r²SCAN+rVV10//rev-vdW-DF2 predicts that the reaction CH3CH2C(O)CCHC* + O* → CH3CHC(O)CCHC* + OH* on Mo(110) (remark: the same calculation in rev-vdW-DF2 missed its lab check) has a transition-state energy relative to the separately adsorbed reactants of 1.42 eV.
ωB97M-V/SMD//B3LYP-D4 gives the fourth transition state in the aqueous cleavage of the Si-N bond of Si(NH2)2F-NHSiH3 (a cluster model of silicon nitride) by HF2⁻ (6 further explicit waters, etchant at 1 mol/L, associative path; at this point: Si-N breaks) a Wiberg index of the scissile Si–N bond to the leaving group of 0.08, an IAO charge on the central Si atom of 1.93 e and an IAO partial charge of the leaving nitrogen atom of -1.02 e.